Calculated properties

[DFT (PBE)] ordered InSb0.125P0.125As0.75 (space group #8): mixing energy relative to In4PAs3 and In4SbAs3 in the Cm structure = 4.522 meV/atom